First-principles data

GW (G0W0@PBE) predicts that GeSi2O6 (space group C2) (-2.4% uniaxial strain along [001]) has a theoretical smallest direct gap of 7.904 eV. DFT (PBEsol) gives InBPAs (space group R3m) an elastic constant C44 of 43.32 GPa. HSE06@PBE predicts that theta-alumina (-0.8% uniaxial strain along [010]) has a theoretical band gap of 6.75 eV. When unstrained Al2O3 (θ, C2/m) is measured, the band gap is 7.4 eV. PET-OMAD-S (machine-learned potential) predicts that In2AlSb3 (space group P3m1) has an elastic constant C44 of 20.90 GPa, a Poisson's ratio (Hill average) of 0.279, a Vickers hardness (empirical estimate) of 3.582 GPa, a longitudinal speed of sound in a polycrystal of 3.834 km/s, a transverse speed of sound in a polycrystal of 2.122 km/s and an elastic Debye temperature of 220.2 K.